We ran perturbation theory (r²SCAN) on CaPb$_4$Se$_5$ [I4/mmm, no. 139] (temperature: 600, bands: hse06, carriers: holes, doping: 19) and found that its electronic permittivity, as AMSET was given it is 14.1.
When Li$_2$CdCl$_4$ [P4$_1$22, no. 91] (temperature: 600, bands: hse06, carriers: electrons, doping: 19) is calculated with perturbation theory (r²SCAN), the electronic permittivity, as AMSET was given it is 2.9.
When PbSnSe$_2$ [P2$_1$/c, no. 14] (temperature: 600, bands: hse06, carriers: electrons, doping: 19) is calculated with perturbation theory (r²SCAN), the electronic permittivity, as AMSET was given it is 14.3.
When Ra$_3$GaN$_3$ [Pnma, no. 62] (temperature: 900, bands: hse06, carriers: electrons, doping: 19) is calculated with perturbation theory (r²SCAN), the electronic permittivity, as AMSET was given it is 6.9.
We ran perturbation theory (r²SCAN) on As$_2$Te$_2$Se [P2$_1$, no. 4] (temperature: 600, bands: hse06, carriers: electrons, doping: 19) and found that its electronic permittivity, as AMSET was given it is 13.3.
When HgZnSnTe$_4$ [P$\bar{4}$2$_1$m, no. 113] (temperature: 600, bands: hse06, carriers: electrons, doping: 19) is calculated with perturbation theory (r²SCAN), the electronic permittivity, as AMSET was given it is 10.6.
When Hg$_2$W$_3$MoSe$_6$S$_2$ [P$\bar{3}$m1, no. 164] (temperature: 600, bands: hse06, carriers: electrons, doping: 19) is calculated with perturbation theory (r²SCAN), the electronic permittivity, as AMSET was given it is 13.9.
When pyrite-type CdS$_2$ (temperature: 900, bands: hse06, carriers: electrons, doping: 19) is calculated with perturbation theory (r²SCAN), the electronic permittivity, as AMSET was given it is 6.7.
We ran perturbation theory (r²SCAN) on β-Ga$_2$O$_3$ [C2/m, no. 12] and found that its electronic permittivity, as AMSET was given it is 3.8.
When LaAsSe [Pnma, no. 62] (temperature: 600, bands: hse06, carriers: electrons, doping: 19) is calculated with perturbation theory (r²SCAN), the electronic permittivity, as AMSET was given it is 11.2.
We ran perturbation theory (r²SCAN) on LiCuAs$_2$ [Pna2$_1$, no. 33] (temperature: 900, bands: hse06, carriers: electrons, doping: 19) and found that its electronic permittivity, as AMSET was given it is 15.7.
When Ge$_2$SeS [Pmc2$_1$, no. 26] is calculated with perturbation theory (r²SCAN), the electronic permittivity, as AMSET was given it is 11.8.
We ran perturbation theory (r²SCAN) on HgSe$_4$ [P3$_1$21, no. 152] (temperature: 600, bands: hse06, carriers: electrons, doping: 19) and found that its electronic permittivity, as AMSET was given it is 11.1.
We ran perturbation theory (r²SCAN) on In7GaP8 [F-43m] and found that its electronic permittivity, as AMSET was given it is 9.7.
We ran perturbation theory (r²SCAN) on BaCu$_2$TiTe$_4$ [P3$_1$21, no. 152] (temperature: 600, bands: hse06, carriers: electrons, doping: 19) and found that its electronic permittivity, as AMSET was given it is 11.3.
We ran perturbation theory (r²SCAN) on BaAu$_2$S$_2$ [I4$_1$/amd, no. 141] (temperature: 600, bands: hse06, carriers: holes, doping: 19) and found that its electronic permittivity, as AMSET was given it is 6.0.